Compound, System, Method, Remark, Result
Pm-3m NiAl(110) with a F-43m BN(110) overlayer, -, r2SCAN+rVV10, this method missed its lab check, "film k-value (static, out-of-plane) 7.14"
Cu(100)/HfS2 monolayer, -, r2SCAN+rVV10, -, unrelaxed W_sep 1.060 J/m²; out-of-plane spacing between the 2D layer and the electrode 2.15 Å; WF of the contact 4.663 eV; vacuum level with the sheet relative to that without it 0.399 eV
I4/mmm Ba2ZnN2(001) on P21/c As2Se3(010), -, r2SCAN+rVV10, -, interface separation energy 0.74 J/m²; shortest interfacial contact distance 3.28 Å; dipole potential step across the interface -2.41 eV
NbAu2 on 3C-SiC(001), -, r2SCAN with HSE06 band edges, this method failed its lab check, Schottky barrier to the conduction band 0.78 eV; Schottky barrier to the valence band 1.44 eV
Cr3Ga on top of 3C-SiC(110), -, r2SCAN meta-GGA, -, γ_int 2.62 J/m²
"I-42d AgInS2(110) with an I-42d AgGaSe2(110) overlayer, lattice match 3", -, r2SCAN+rVV10, -, interface separation work (W_sep) 0.52 J/m²; shortest interfacial contact distance 2.34 Å; potential energy step across the interfacial dipole layer 0.04 eV
Pt in place of Ni at the interface of NiSi(001) on Si(001), 1.12×10¹⁴ per cm², HSE06 hybrid DFT, an idealized interface; the same calculation in r2SCAN failed its lab check, "n-type Schottky barrier height 0.89 eV; φ_B,p 0.26 eV"
"I-42d ZnGeAs2(100) with a F-43m BeTe(100) overlayer, lattice match 2", -, r2SCAN+rVV10, -, shortest interfacial contact distance 2.23 Å
Pm-3m PrHg(111) on P63mc BeO(0001)A, -, r2SCAN+rVV10 with HSE06 band edges, this method failed a lab check: a barrier's change between two metals on one substrate; 4f levels left out, Schottky barrier to the conduction band 4.73 eV; Schottky barrier to the valence band 4.86 eV
P63/mmc AuSn(0001) with a Pm-3m NbIr3(110) overlayer, -, r2SCAN+rVV10, -, interface separation energy 3.46 J/m²; shortest interfacial contact distance 2.60 Å; junction contact potential 0.36 eV
WSi2 on top of ZnTe(001), -, r2SCAN meta-GGA, -, γ_int 2.44 J/m²
Pd3B on AlN(000-1), -, r2SCAN with HSE06 band edges, this method failed its lab check, Schottky barrier to the conduction band 2.12 eV; Schottky barrier to the valence band 3.49 eV
P6222 TaGe2(10-10) on P-3m1 ZrTe2(0001), -, r2SCAN+rVV10, -, interface separation energy 1.07 J/m²; shortest interfacial contact distance 2.75 Å; junction contact potential -1.00 eV
Fm-3m Ni(111) on F-43m BP(111)B, -, r2SCAN+rVV10 with HSE06 band edges, this method failed a lab check: a barrier's change between two metals on one substrate, Schottky barrier to the conduction band 0.92 eV; Schottky barrier to the valence band 1.03 eV
F-43m GaP(110) on R-3c LaAlO3(10-14), -, r2SCAN+rVV10 with HSE06 band edges, -, valence-band offset (GaP minus LaAlO3) 3.46 eV; conduction-band offset (GaP minus LaAlO3) 0.43 eV
I41/amd Mo2N(001) with a P4/mmm BaNb4O6(001) overlayer, -, r2SCAN+rVV10, -, interface separation energy 3.23 J/m²; shortest interfacial contact distance 2.10 Å; junction contact potential -0.41 eV
K(110) on SiC(10−10) (4H structure), -, r2SCAN+rVV10, -, vertical distance across the interface 1.95 Å
K on top of InGaAs2(001), -, r2SCAN meta-GGA, -, γ_int -0.42 J/m²
Ag3Sb on top of diamond(110), -, r2SCAN with HSE06 band edges, this method failed its lab check, Schottky barrier to the conduction band 3.89 eV; Schottky barrier to the valence band 1.41 eV
Zn on top of InAlP2(110), -, r2SCAN with HSE06 band edges, this method failed a lab check: a barrier's change between two contacts on one III–V crystal; this method failed a lab check: a barrier's change between two nitrides or other such compounds on Si or Ge, Schottky barrier to the conduction band 1.13 eV; Schottky barrier to the valence band 1.10 eV
Pnma Sb2Se3(100) with a Fm-3m Ir(100) overlayer, -, r2SCAN+rVV10, -, shortest interfacial contact distance 2.37 Å; dipole potential step across the interface 0.51 eV
Fm-3m Cs2ZrCl6(110) on F-43m ZnTe(110), -, r2SCAN+rVV10 with HSE06 band edges, -, valence-band offset (Cs2ZrCl6 minus ZnTe) -2.81 eV; conduction-band offset (Cs2ZrCl6 minus ZnTe) 0.08 eV
Fm-3m ScS(100) with a Fm-3m VN(100) overlayer, -, r2SCAN+rVV10, -, interface separation energy 1.17 J/m²; shortest interfacial contact distance 2.13 Å; junction contact potential 0.96 eV
Sn(100)/PbI2 monolayer, -, r2SCAN+rVV10, -, unrelaxed W_sep 0.247 J/m²; out-of-plane spacing between the 2D layer and the electrode 3.662 Å; WF of the contact 4.173 eV; vacuum level with the sheet relative to that without it -0.093 eV
"Y3Si5 on top of Si(110), with interfacial Al", -, r2SCAN meta-GGA, -, γ_int 0.91 J/m²
PdSb on top of Si(001), -, r2SCAN with HSE06 band edges, this method failed its lab check, Schottky barrier to the conduction band 0.60 eV; Schottky barrier to the valence band 0.52 eV
Re(0001) on ZrSiO4(101) (zircon structure), -, r2SCAN+rVV10, -, vertical distance across the interface 2.31 Å
I4/mmm CaO2(001) with a P63/mmc Co(10-11) overlayer, -, r2SCAN+rVV10, this method failed a lab check: work of separation, interface separation energy 4.39 J/m²
Sc0.9La0.1O1.5 on a GaN substrate, -, dielectric-dependent PBE0, a learned potential made the glass, theoretical insulator band gap 5.880 eV
crystalline VWN2 on amorphous ZrO2, -, r2SCAN with HSE06 band edges, a learned potential made the glass; doubtful, Schottky barrier to the valence band 4.177 eV
"InxGa1−xSb (x = 0.8125)/CdTe, (110) orientation, at the in-plane lattice constant of InSb", -, HSE06+SOC, a layer has next to no gap, valence-band offset (In0.8125Ga0.1875Sb minus CdTe) 0.747 eV; theoretical energy gap of In0.8125Ga0.1875Sb -0.073 eV; theoretical energy gap of CdTe 1.267 eV
TaSe2/WSe2 monolayer, -, r2SCAN+rVV10, -, unrelaxed W_sep 0.306 J/m²; out-of-plane spacing between the 2D layer and the electrode 3.442 Å; WF of the contact 5.621 eV; vacuum level with the sheet relative to that without it -0.316 eV